Computed values

1. (Y, Cl) co-doped rutile TiO$_2$ with 1 Y replacing Ti and 1 Cl replacing O in 16 formula units, energetically most favorable arrangement found, stress-free monoclinic cell (Cm), referred to ideal rutile axes with a ≤ b: r2SCAN+rVV10 (remark: not checked against measurements; the rutile cell can't hold a distortion that may lower it) lattice parameter a 4.675 Å, lattice constant b 4.675 Å, c lattice parameter 3.003 Å, volume per f.u. 32.77 Å3, greatest deviation of any interaxial angle from 90° 2.9 deg
2. NaCl-type AlN with 25% Zn and 25% Ge substitution on the cation sublattice, zero stress, one Al$_{24}$Zn$_{12}$Ge$_{12}$N$_{48}$ special quasirandom structure (SQS): r2SCAN meta-GGA (remark: not checked against measurements) lattice parameter a 4.146 Å
3. NaTaO$_3$ in its perovskite form, (110) film at +2% biaxial strain, space group Pna21, pseudocubic axes a ≤ b: GGA-PBEsol (remark: not checked against measurements) lattice parameter a 3.904 Å, lattice constant b 3.904 Å, c lattice parameter 3.968 Å, volume per f.u. 60.44 Å3, ⟨B–X–B⟩ angle (B = octahedral cation, X = bridging anion) 160.6 deg, greatest deviation of any interaxial angle from 90° 1.9 deg
4. layered hexagonal AlN alloyed with Be and Hf (25% and 25% of the cation sublattice, respectively), flat layers imposed, zero stress, one Al$_{24}$Be$_{12}$Hf$_{12}$N$_{48}$ special quasirandom structure (SQS): r2SCAN+rVV10 (remark: not checked against measurements) lattice parameter a 3.328 Å, c-axis lattice constant 4.370 Å
5. planar-constrained hexagonal h-BeO with 8.33% of the cations replaced by Zn, zero stress, one Be$_{44}$Zn$_4$O$_{48}$ special quasirandom structure (SQS): r2SCAN meta-GGA (remark: not checked against measurements) lattice parameter a 2.733 Å, c-axis lattice constant 5.328 Å
6. a (001) superlattice of anatase TiO2 and HfO2, 2 and 1 cation planes in turn, stress-free, space group C2/c, the ideal anatase cell's axes a ≤ b: r2SCAN+rVV10 (remark: not checked against measurements) lattice parameter a 3.863 Å, lattice constant b 3.863 Å, c lattice parameter 9.821 Å, volume per f.u. 36.64 Å3, greatest deviation of any interaxial angle from 90° 0.2 deg
7. Ti-doped rock-salt MgO (1 Ti replacing Mg, 1 Mg vacancy, 16 formula units), lowest-energy config. found, stress = 0, SG I4/mmm, pseudocubic a ≤ b ≤ c: DFT-LDA (remark: not checked against measurements) lattice parameter a 4.159 Å, lattice constant b 4.159 Å, c lattice parameter 4.179 Å, volume per f.u. 18.07 Å3
8. zinc-blende phase of Al$_{0.75}$Sc$_{0.25}$N in which silicon substitutes for 8.33% of the cations and carbon for 8.33% of the anions, zero stress, one Al$_{32}$Sc$_{12}$Si$_4$C$_4$N$_{44}$ special quasirandom structure (SQS): r2SCAN meta-GGA (remark: not checked against measurements) lattice parameter a 4.495 Å